Computed values

According to r²SCAN, Ba4Co6SeO16 (space group Fmm2, No. 42) has a calculated band gap on the k-point mesh, which may exceed the true gap (0 if below 0.1 eV) of 0.45 eV.
At the PBE+U level, EuCuC4 (space group I4/mmm) shows a calculated band gap on the k-point mesh, which may exceed the true gap (0 if below 0.1 eV) of 0.00 eV.
According to r²SCAN, MgMn7O12 (space group R-3, No. 148) has a calculated band gap on the k-point mesh, which may exceed the true gap (0 if below 0.1 eV) of 0.00 eV.
According to PBE+U, LiSbCr2O6 (space group Cmm2, No. 35) has a calculated band gap on the k-point mesh, which may exceed the true gap (0 if below 0.1 eV) of 0.28 eV.
At the GGA-PBE level, Er3Cr2GeSi2 (space group Cmcm, No. 63) (remark: 4f levels left out) shows a calculated band gap on the k-point mesh, which may exceed the true gap (0 if below 0.1 eV) of 0.00 eV.
At the r²SCAN level, NaCa3V4O12 (space group R-3, No. 148) shows a calculated band gap on the k-point mesh, which may exceed the true gap (0 if below 0.1 eV) of 0.38 eV.
According to GGA-PBE, Ca2CoPd2As4 (space group I4/mmm) has a calculated band gap on the k-point mesh, which may exceed the true gap (0 if below 0.1 eV) of 0.00 eV.
At the PBE+U level, Sm3TbFe4O12 (space group P-42m) (remark: 4f levels left out) shows a calculated band gap on the k-point mesh, which may exceed the true gap (0 if below 0.1 eV) of 3.08 eV.
At the GGA-PBE level, Lu3V8Ru3Ga (space group Pm-3m, No. 221) shows a calculated band gap on the k-point mesh, which may exceed the true gap (0 if below 0.1 eV) of 0.00 eV.
At the r²SCAN level, Na2LuCoF7 (space group Imma, No. 74) shows a calculated band gap on the k-point mesh, which may exceed the true gap (0 if below 0.1 eV) of 1.79 eV.
At the GGA-PBE level, PrCoBi (space group Pnma, No. 62) (remark: 4f levels left out) shows a calculated band gap on the k-point mesh, which may exceed the true gap (0 if below 0.1 eV) of 0.00 eV.
According to PBE+U, EuPrCoGa7 (space group P4mm) (remark: 4f levels left out) has a calculated band gap on the k-point mesh, which may exceed the true gap (0 if below 0.1 eV) of 0.00 eV.
According to r²SCAN, RbNiPbF7 (space group Cmcm, No. 63) has a calculated band gap on the k-point mesh, which may exceed the true gap (0 if below 0.1 eV) of 1.11 eV.
According to GGA-PBE, Nd2FeHgGe2 (space group Pnma, No. 62) (remark: 4f levels left out) has a calculated band gap on the k-point mesh, which may exceed the true gap (0 if below 0.1 eV) of 0.00 eV.
According to PBE+U, ReMn2AlO6 (space group R3, No. 146) has a calculated band gap on the k-point mesh, which may exceed the true gap (0 if below 0.1 eV) of 0.00 eV.
According to GGA-PBE, Dy3Mn2C6 (space group P63/m, No. 176) (remark: 4f levels left out) has a calculated band gap on the k-point mesh, which may exceed the true gap (0 if below 0.1 eV) of 0.00 eV.
At the GGA-PBE level, Tb2MnS4 (space group Cmc21) (remark: 4f levels left out) shows a calculated band gap on the k-point mesh, which may exceed the true gap (0 if below 0.1 eV) of 0.65 eV.
At the PBE+U level, NaFeHf2F11 (space group C2/m) shows a calculated band gap on the k-point mesh, which may exceed the true gap (0 if below 0.1 eV) of 4.43 eV.
According to PBE+U, AgCdVO4 (space group Pnma, No. 62) has a calculated band gap on the k-point mesh, which may exceed the true gap (0 if below 0.1 eV) of 1.85 eV.
At the GGA-PBE level, Li2MgCo (space group P-42m, No. 111) shows a calculated band gap on the k-point mesh, which may exceed the true gap (0 if below 0.1 eV) of 0.00 eV.
According to r²SCAN, Na2Ti7Cr2O19 (space group C2/m, No. 12) has a calculated band gap on the k-point mesh, which may exceed the true gap (0 if below 0.1 eV) of 0.46 eV.
At the GGA-PBE level, Hf9W4Ni (space group P63/mmc) shows a calculated band gap on the k-point mesh, which may exceed the true gap (0 if below 0.1 eV) of 0.00 eV.
According to PBE+U, rubidium metavanadate (space group Pbcm, No. 57) has a calculated band gap on the k-point mesh, which may exceed the true gap (0 if below 0.1 eV) of 3.07 eV.
According to PBE+U, Gd5Sb2O10Br (space group C2/m, No. 12) has a calculated band gap on the k-point mesh, which may exceed the true gap (0 if below 0.1 eV) of 1.79 eV.